First-principles data

## clean GaAs (110), reaction AsH3(g) → AsH2* + H* (dissociative adsorption; AsH2 goes to the Ga atom and H to the As atom) at two top atoms that surface each other across a trough (bare Ga and bare As), slab model with a 1.35 nm² lateral cell
r²SCAN+rVV10 results
interatomic distance of the newly created As-Ga bond in the reaction product: 2.45 Å
interatomic distance of the newly created H-As bond in the reaction product: 1.51 Å

## amorphous InGaZnO4, O atom (bonded to 2 In and 2 Zn; 3.95 Å from the defect) at interstitial H (charge -1; as a hydroxyl; nearest metals Zn at 2.1 Å, Ga at 2.4 Å, In at 2.5 Å, Zn at 2.6 Å and Zn at 2.7 Å)
r2SCAN results
remark: not checked against measurements; a learned potential made the glass; metals trap two of the electrons, and in HSE06 such forms are almost never as stable as charge +1; includes a lasting rearrangement of the glass; without the cell's charged background, about 0.2 eV higher per unit of positive charge; with the core hole its sign may differ
initial-state ΔBE(O 1s) vs. the O mean in the defect-free film: 0.92 eV
defect-induced initial-state shift in the O 1s binding energy of the same atom: 0.33 eV